Simulation summary

Calculations on MnCu4Hg5 (P4/mmm) (+2.4% biaxial strain in the (001) plane) with MS2 yield a net magnetic moment of 0.42 μB per atom. Calculations on Rb2VBr5 (I4mm) (uniaxial strain ∥ [001]: -1.6%) with PBEsol yield a net magnetic moment of 0.25 μB per atom. Calculations on MnAu (P4/mmm) (lattice fixed to that of MnPd) with PBEsol yield a net magnetic moment of 0.00 μB per atom. With rVV10, we obtain for VS3 (Cmcm) (lattice fixed to that of NbS3) a net magnetic moment of 0.25 μB per atom.